We ran HSE06 on Sr on the Hf site paired with a F interstitial in monoclinic hafnium(IV) oxide (remark: Sr_Hf–F_i can rearrange into a lower defect; F_i can rearrange into a lower defect) and found that its E_bind ((Sr_Hf-Fᵢ)′′′ formed from Sr_Hf′′ + Fᵢ′, positive means attraction) is 0.36 eV.
When a (11-2) slab of MgGeP₂O₈ (space group C2/m) (top layer 2 O, then PO₂, from the bulk band edges) is calculated with r2SCAN, the IP is 8.2 eV.
When F on the S site in CdMg₂SeS₂ (space group Cmc2₁) is calculated with r2SCAN+rVV10 with HSE06 band edges, the number of unpaired electrons per defect of charge +1 is 0.00, the number of unpaired electrons per defect of charge 0 is 1 and the number of unpaired electrons per defect of charge -1 is 0.00.
When a (001) slab of Ni₃Mo₂O₁₁Te (space group C2/m) (top layer 2 O, then O) is calculated with r2SCAN+U, the out-of-plane displacement of outer oxygen atoms (positive away from the slab centre) is -0.02 Å.
When the (121) surface of La3VO5(OH)3 (space group P21/m) (ending in H (out of VO2H) over O (out of O2H), OH (out of O2H), 4 O, VO2 (out of VO2H) and 3 La) is calculated with r2SCAN+U, the ESS − EV (filled surface states) is 0.10 eV, the energy separation of unfilled surface states below the conduction-band bottom is 0.21 eV and the tensile surface stress τ averaged over in-plane directions is 1.2 N/m.
We ran r2SCAN on a (001) slab of MnTb₃B₇ (space group Cmcm) (top layer Tb, then B) and found that its E_vac − EF is 2.8 eV.
When N on O's site in MgGa4O7 (space group C2/c) (site 8f at 0.2 0.44 0.06) is calculated with r2SCAN with HSE06 band edges (remark: further charges may be stable), the ε(0/-1) − Ev is 2.23 eV and the Ec − ε(0/-1) is 2.28 eV.
When a dilute As solute in Fe2CoGe (space group F-43m) is calculated with r2SCAN (remark: it replaces Ge), the heat of solution ΔH_sol at the solubility limit is 0.46 eV and the solute misfit volume is -0.3 Å³ per solute atom.
When MgNi4O8 (space group R-3m) is calculated with r2SCAN+U, the mean atomic volume is 10 Å3/atom.
When a (110) slab of GaZn₂AgSe₄ (space group I-42m) (top layer Se, then 2 Zn, from the bulk band edges) is calculated with HSE06, the CBM depth below vacuum is 4.4 eV.
We ran r2SCAN+rVV10 with HSE06 band edges on Si on the P site in In₅Ba₂P₅ (space group Pnma) (site 4c at 0.3 0.25 0.12, in the growth that favours it most) and found that its defect formation energy at the valence band maximum (q = 0) is 0.69 eV and its defect formation energy at the valence band maximum (q = -1) is 0.71 eV.
We ran r2SCAN on a (010) slab of Ta₂TiO₆ (space group P-1) (top layer Ta, then Ti₂O₆) and found that its site-projected magnetic moment of the outermost Ti atoms is 0.01 μ_B.